{"compound": "the aqueous cleavage of the Y-O bond of Y(OH)2(H2O)-OY(OH)2(H2O) (a cluster model of Y2O3) by H2O2 (keeping its O-O bond)", "system": "3 further explicit waters, etchant at 1 mol/L, a path on which the metal first binds the new group", "method": "r2SCAN-D4/SMD//B3LYP-D4", "remark": "this method missed its lab check; the metal has fewer neighbors than in many solids, so may react far more easily than its film; the metal may hold too few waters; ωB97M-V's barriers on metals are below measured ones; forms with a further bridge, which can be much lower, were left out", "effective activation Gibbs energy at 25 °C (maximum rise above the lowest preceding minimum, reactants included) [kJ/mol]": 45.9, "common logarithm of the transition-state theory (TST) rate per bond per second in 1 molar etchant at 25 °C": 4.8}
{"compound": "amorphous In-Ga-Zn oxide (In:Ga:Zn = 4:2:3)", "system": "O atom (bonded to 3 In; 3.11 Å from the defect) at an O vacancy holding one H (charge -1; as H on metal; the missing O was bonded to 1 In, 1 Ga and 1 Zn; nearest metals Zn at 1.8 Å, In at 1.8 Å, In at 2.8 Å, In at 2.9 Å and Ga at 3.1 Å)", "method": "r2SCAN meta-GGA", "remark": "not checked against measurements; a learned potential made the glass; metals trap two of the electrons, and in HSE06 such forms are almost never as stable as charge +1; without the cell's charged background, about 0.2 eV higher per unit of positive charge; with the core hole its sign may differ", "O 1s BE shift (initial state only) vs. mean O BE of the defect-free film [eV]": -0.33, "initial-state oxygen 1s core-electron binding energy minus that of the same atom without the defect [eV]": -0.15}
{"compound": "reaction Sc(Me-amd)Cp2* + H* → Sc(Me-amd)(Cp)* + CpH* on Al/Sc-terminated Al3Sc(111)", "system": "Me-amd: N,N'-dimethylacetamidinate", "method": "rev-vdW-DF2", "remark": "this method puts whole depositions too far uphill", "reaction energy for separately adsorbed reactants and products [eV]": -0.29}
{"compound": "a free-standing (112) film of 8 cation layers cut from tetragonal (P42/nmc) ZrO2", "system": "indexed on a 3.6 × 3.6 × 5.2 Å cell, at -3% biaxial strain, bare", "method": "one-shot HSE06 on r2SCAN+rVV10 orbitals and geometries", "remark": "not checked against measurements; it may have no barrier to the lower form; only metastable; the k-mesh can miss a band edge", "mean IE of the two faces [eV]": 6.71, "electron affinity E_vac − E_C (avg. of both sides) [eV]": 2.05, "calculated energy gap (counting any surface states) [eV]": 4.66}
{"compound": "monoclinic HfO2", "system": "Mo_Hf center, charge 0, spin 1, about C1 symmetry, nucleus: O with 3 Hf at 2.16 to 2.24 Å and 1 Mo at 2.19 Å, 2.19 Å from the atom with the most spin", "method": "DD-PBE0 on HSE06 geometries", "Fermi contact hyperfine coupling a_iso of ¹⁷O [MHz]": 1.41, "b(¹⁷O) in A∥ = a + 2b [MHz]": 1.93, "¹⁷O C_Q [MHz]": -1.69, "spin-up minus spin-down electron count in the atom's Voronoi cell [electrons]": 0.021}
{"compound": "Mo(NH)(PF3)3(ad) → MoN(PF3)3(ad) + H(ad) on β-Mo2N(001) (Mo/N-terminated)", "method": "rev-vdW-DF2", "remark": "this method puts whole depositions too far uphill; the program warned about an electronic state", "reaction energy for separately adsorbed reactants and products [eV]": 0.28}
{"compound": "α-AlF3(01-12) with one added AlF3 unit", "system": "reaction Al* + F* + SiCl4(g) → AlCl* + SiFCl3(g) at the added Al atom (originally bonded to 5 F), 1.92 nm² cell", "method": "RPBE//r2SCAN+rVV10", "remark": "not checked against measurements", "ligand uptake energy (negative = exothermic) [eV]": -0.16}
{"compound": "cluster of 2 Cu atoms on the 2×1-reconstructed Si(100) surface with one H adsorbed on each dimer atom", "system": "lowest form found, unreacted with the surface", "method": "r2SCAN+rVV10", "remark": "this method missed its lab check", "excess energy per atom relative to the bulk metal [eV]": 1.59, "E_b = (E_slab + n E_atom − E_cluster/slab)/n [eV]": 2.55}
{"compound": "Ruddlesden-Popper phase Sr2TiO4 with 2 Ba substituted for Sr in a cell of 4 formula units", "system": "lowest arrangement found, stress-free, space group Pmma, the ideal Ruddlesden-Popper cell's axes a ≤ b", "method": "DFT (PBEsol)", "remark": "the same calculation in PBEsol on the r2SCAN+rVV10 structure missed its lab check", "optical dielectric constant along the a axis": 5.19, "high-frequency dielectric constant along b": 5.19, "high-frequency dielectric constant along c": 4.90}
{"compound": "low-density amorphous structure of InGaZnO4 at 5.53 grams per cubic centimetre", "system": "In atom (bonded to 4 O; to 5 O without the defect; 2.55 Å from the defect) at an O vacancy holding one H (charge +1; as H on metal; the missing O was bonded to 3 In and 1 Ga; nearest metals Ga at 1.9 Å, In at 2.3 Å, In at 2.4 Å, In at 2.5 Å and In at 3.0 Å)", "method": "HSE06 on r2SCAN geometries", "remark": "such values missed their lab check, which had only other elements; a learned potential made the glass", "indium-115 quadrupolar coupling C_Q [MHz]": -278}
{"compound": "Si-O bond breaking by H3PO4(aq) in SiO2 modeled as a Si(OH)3-OSi(OH)3 cluster", "system": "3 further explicit waters, etchant at 1 mol/L, associative path", "method": "ωB97M-V/SMD//B3LYP-D4", "remark": "this method missed its lab check", "electronic energy ΔE of the product complex referenced to the free reactants [kJ/mol]": -56.0}
{"compound": "gas-phase dissociation GaMeBr2 → GaMeBr + Br", "method": "B2GP-PLYP-D3(BJ)//ωB97X-D3(BJ)", "remark": "not checked against measurements", "bond strength (BDE, 0 K) [eV]": 3.78}
{"compound": "BPSG (Si28B6P4O75 model, Si:B:P = 14:3:2)", "system": "reaction P-O + H2O → P-OH + H-O of one molecule with one P-O bond, at one 1.58 Å bond picked for a low product, with the attacked P bonded to 4 O, and the leaving O to 1 P and 1 Si at an angle of 122° to the bond", "method": "rev-vdW-DF2 on r2SCAN+rVV10 geometries", "remark": "barely checked against measurements; the glass is a bond-switching model; other bonds change too; probably about 0.2 eV too low, to judge by coupled cluster on molecules", "reaction barrier measured from the free molecule and the empty glass [eV]": 1.07, "transition-state energy above the molecule's lowest state beside the bond [eV]": 1.59}
{"compound": "aniline adsorbed on bare anatase TiO2(101)", "system": "coverage 0.86 per nm², intact", "method": "RPA+rSE@PBEsol//r2SCAN+rVV10", "remark": "this method missed its lab check", "E_ads (negative for stable adsorption) [eV]": -1.63}
{"compound": "thermal ALD of Ru on Ru(0001) from Ru(chd)(CO)3, then NH3, then H2", "system": "doses: 10 Pa for 2 s then 100 Pa for 10 s then 100 Pa for 10 s, with 5 s purges, chd: 1,3-cyclohexadiene", "method": "a mean-field microkinetic model on r2SCAN+rVV10//rev-vdW-DF2 (worse than guessing on published processes)", "remark": "this model missed its lab check; the model has no sink for the precursor's carbon, so any that stays limits growth; unlimited, CVD-like growth from an endless supply of gas, with solid C favoured; not yet steady", "net Ru deposition per ALD cycle at 100 °C [atoms/nm²]": 0.19}
{"compound": "the reaction Ir(cyclo[CCHCHCHCH])(CO)2* → Ir(CO)2* + cyclo[CCHCHCHCH]* on Ir(211)", "method": "harmonic transition-state theory on RPBE//rev-vdW-DF2", "remark": "no saddle, and the path may rise further", "base-10 logarithm of the forward reaction rate constant in s⁻¹ at 200 °C": 8.4, "base-10 logarithm of the forward reaction rate constant in s⁻¹ at 300 °C": 9.1, "base-10 logarithm of the forward reaction rate constant in s⁻¹ at 400 °C": 9.6, "log10 of the reverse reaction rate per site in s⁻¹ at unit coverages and 300 °C": 11.1}